Calculated properties

Compound & Symmetry & Case & Theory & Remark & Result \\
\hline
hexagonal gallium(III) nitride & - & substitutional technetium on the gallium site, charge +1, spin 1/2, about Cs symmetry, nucleus: Tc with 4 N at 1.92 to 2.01 Å, part of the defect and with the most spin & PBEsol on HSE06 geometries & - & net spin on the atom (in its Voronoi cell) 0.713 electrons \\
diamond cubic silicon & - & chlorine at a substitutional site, charge 0, spin 1/2, about C1 symmetry, nucleus: Si with 4 Si at 2.35 to 2.36 Å, 6.81 Å from the atom with the most spin & PBEsol on HSE06 geometries & may be spin-contaminated & net spin on the atom (in its Voronoi cell) -0.001 electrons \\
4H-silicon carbide & - & substitutional beryllium on the silicon site complexed with substitutional chlorine on the carbon site, 4H polytype, charge 0, spin 1/2, on the hexagonal site of C and the quasi-cubic site of Si, about C1 symmetry, nucleus: Si with 4 C at 1.88 to 1.89 Å and 1 Si at 2.63 Å, 2.63 Å from the atom with the most spin & r2SCAN on HSE06 geometries & - & net spin on the atom (in its Voronoi cell) 0.056 electrons \\
C & Fd-3m & Se on C's site, charge +1, spin 1/2, about Cs symmetry, nucleus: Se with 4 C at 1.79 to 1.84 Å, part of the defect and with the most spin & hybrid DFT (HSE06) & - & net spin on the atom (in its Voronoi cell) 0.257 electrons; net s spin on the atom (in its PAW sphere) 0.043 electrons; net p spin on the atom (in its PAW sphere) 0.098 electrons; net d spin on the atom (in its PAW sphere) 0.088 electrons \\
hexagonal La2O3 & P-3m1 & N on O's site next to N on O's site, charge -1, spin 1/2, on the O site with 6 La at a mean 2.73 Å and the O site with 4 La at a mean 2.39 Å, about Cs symmetry, nucleus: La with 6 O at 2.35 to 2.74 Å and 1 N at 2.74 Å, 2.74 Å from the atom with the most spin, mean of 2 alike & DD-PBE0 on HSE06 geometries & this charge is never the stable one & net spin on the atom (in its Voronoi cell) 0.012 electrons \\
baddeleyite (zirconium oxide) & - & substitutional hafnium on the zirconium site complexed with substitutional magnesium on the zirconium site, charge -1, spin 1/2, about C1 symmetry, nucleus: Hf with 7 O at 2.05 to 2.23 Å, part of the defect, 2.23 Å from the atom with the most spin & r2SCAN on HSE06 geometries & this charge is never the stable one & net spin on the atom (in its Voronoi cell) -0.013 electrons \\
zinc-blende GaP & F-43m & Si on Ga's site next to a vacancy of Ga, charge +1, spin 3/2, about Cs symmetry, nucleus: Ga with 4 P at 2.34 to 2.39 Å, 5.98 Å from the atom with the most spin, mean of 2 alike & DD-PBE0 on HSE06 geometries & the ground state is unsure & net spin on the atom (in its Voronoi cell) 0.011 electrons \\
hafnon (hafnium orthosilicate) & - & substitutional aluminum on the silicon site complexed with substitutional titanium on the hafnium site, charge 0, spin 1/2, about Cs symmetry, nucleus: Ti with 8 O at 1.93 to 2.31 Å, part of the defect, 2.12 Å from the atom with the most spin & DD-PBE0 on HSE06 geometries & - & net spin on the atom (in its Voronoi cell) -0.023 electrons \\
zinc-blende indium(III) phosphide & - & missing phosphorus atom complexed with an interstitial hydrogen atom, charge +1, spin 1/2, about Cs symmetry, nucleus: P with 4 In at 2.55 to 2.60 Å, 2.6 Å from the atom with the most spin & PBEsol on HSE06 geometries & this charge is never the stable one & net spin on the atom (in its Voronoi cell) 0.046 electrons \\
tetragonal SrTiO3 & I4/mcm & vanadium (V, which isn't a vacancy) on Ti's site, charge 0, spin 1/2, about C1 symmetry, nucleus: V with 6 O at 1.75 to 2.02 Å, part of the defect and with the most spin & hybrid DFT (HSE06) & some of the distortion may be the host's own & net spin on the atom (in its Voronoi cell) 0.940 electrons; net s spin on the atom (in its PAW sphere) 0.006 electrons; net p spin on the atom (in its PAW sphere) 0.008 electrons; net d spin on the atom (in its PAW sphere) 0.929 electrons \\
alpha-Al2O3 & R-3c & Hf on Al's site next to a vacancy of Al, charge -3, spin 1/2, about C1 symmetry, nucleus: Hf with 6 O at 1.91 to 2.26 Å, part of the defect and with the most spin & PBEsol on HSE06 geometries & - & net spin on the atom (in its Voronoi cell) 0.591 electrons \\
HfO2 & Pca21 & Al on Hf's site next to N on O's site, charge +3, spin 1/2, on the O site with 3 Hf at a mean 2.10 Å, about C1 symmetry, nucleus: Hf with 7 O at 2.08 to 2.28 Å, 3.01 Å from the atom with the most spin & r2SCAN on HSE06 geometries & the electron may be partly the host's own & net spin on the atom (in its Voronoi cell) 0.002 electrons \\
ZB gallium(III) arsenide & - & substitutional selenium on the arsenic site complexed with a missing gallium atom, charge -1, spin 1/2, about Cs symmetry, nucleus: Ga with 4 As at 2.46 to 2.50 Å, 2.47 Å from the atom with the most spin, mean of 2 alike & hybrid DFT (HSE06) & probably depends on the cell's size & net spin on the atom (in its Voronoi cell) 0.034 electrons; net s spin on the atom (in its PAW sphere) 0.002 electrons; net p spin on the atom (in its PAW sphere) 0.021 electrons; net d spin on the atom (in its PAW sphere) 0.006 electrons \\
zircon (ZrSiO₄) & - & substitutional fluorine on the oxygen site complexed with a missing silicon atom, charge 0, spin 1/2, about Cs symmetry, nucleus: F with 2 Zr at 2.04 to 2.24 Å, part of the defect, 2.65 Å from the atom with the most spin & r2SCAN on HSE06 geometries & - & net spin on the atom (in its Voronoi cell) 0.000 electrons \\
ordered Hf₀.₅Zr₀.₅O₂ & Pc, no. 7 & substitutional titanium on the hafnium site complexed with substitutional yttrium on the hafnium site, polar orthorhombic phase, Hf and Zr in alternate (001) planes, charge 0, spin 1/2, about C1 symmetry, nucleus: Ti with 7 O at 1.87 to 2.35 Å, part of the defect, 2.14 Å from the atom with the most spin & r2SCAN on HSE06 geometries & a lower, rearranged state exists & net spin on the atom (in its Voronoi cell) -0.033 electrons \\
α-quartz SiO2 & P3221 & Mg on Si's site next to Mg on Si's site, charge -1, spin 1/2, about C1 symmetry, nucleus: Si with 4 O at 1.60 to 1.61 Å, 6.6 Å from the atom with the most spin & PBEsol on HSE06 geometries & - & net spin on the atom (in its Voronoi cell) 0.000 electrons \\
BN & F-43m & Fe on B's site, charge 0, spin 5/2, about Td symmetry, nucleus: Fe with 4 N at 1.81 Å, part of the defect and with the most spin & hybrid DFT (HSE06) & - & net spin on the atom (in its Voronoi cell) 3.939 electrons; net s spin on the atom (in its PAW sphere) 0.016 electrons; net p spin on the atom (in its PAW sphere) 0.186 electrons; net d spin on the atom (in its PAW sphere) 3.688 electrons \\
zinc-blende Si₀.₅Ge₀.₅ & - & substitutional cadmium on the silicon site, an ordered alloy, charge -1, spin 1/2, about Cs symmetry, nucleus: Si with 4 Ge at 2.40 Å, 5.95 Å from the atom with the most spin, mean of 2 alike & r2SCAN on HSE06 geometries & sensitive to the k-mesh & net spin on the atom (in its Voronoi cell) 0.016 electrons \\
β-gallia & C2/m, no. 12 & substitutional osmium on the gallium site, charge +1, spin 1, on the Ga site with 6 O at a mean 2.00 Å, about Cs symmetry, nucleus: Ga with 4 O at 1.82 to 1.88 Å, 3.38 Å from the atom with the most spin, mean of 2 alike & hybrid DFT (HSE06) & - & net spin on the atom (in its Voronoi cell) 0.005 electrons; net s spin on the atom (in its PAW sphere) 0.002 electrons; net p spin on the atom (in its PAW sphere) 0.003 electrons; net d spin on the atom (in its PAW sphere) 0.002 electrons \\
wurtzite aluminum nitride & P6₃mc, no. 186 & substitutional germanium on the aluminum site complexed with substitutional hafnium on the aluminum site, charge -1, spin 1/2, about Cs symmetry, nucleus: Al with 4 N at 1.86 to 1.90 Å, 3.33 Å from the atom with the most spin, mean of 2 alike & DD-PBE0 on HSE06 geometries & - & net spin on the atom (in its Voronoi cell) 0.008 electrons \\
rutile (titania) & - & substitutional technetium on the titanium site, charge +1, spin 1, about C2 symmetry, nucleus: O with 2 Ti at 1.95 to 1.96 Å and 1 Tc at 1.99 Å, 1.99 Å from the atom with the most spin, mean of 2 alike & r2SCAN on HSE06 geometries & - & net spin on the atom (in its Voronoi cell) 0.092 electrons \\
rutile stannic oxide & - & substitutional niobium on the tin site complexed with substitutional zinc on the tin site, charge 0, spin 1/2, about Cs symmetry, nucleus: Sn with 6 O at 2.01 to 2.08 Å, 4.7 Å from the atom with the most spin & hybrid DFT (HSE06) & - & net spin on the atom (in its Voronoi cell) 0.000 electrons \\
cubic yttrium(III) oxide & Ia3̄, no. 206 & substitutional iron on the yttrium site, charge +1, spin 2, on the Y site with 6 O at a mean 2.28 Å, about Ci symmetry, nucleus: Y with 6 O at 2.23 to 2.33 Å, 4.01 Å from the atom with the most spin, mean of 2 alike & hybrid DFT (HSE06) & - & net spin on the atom (in its Voronoi cell) 0.002 electrons; net p spin on the atom (in its PAW sphere) 0.002 electrons; net d spin on the atom (in its PAW sphere) 0.002 electrons; net f spin on the atom (in its PAW sphere) 0.001 electrons \\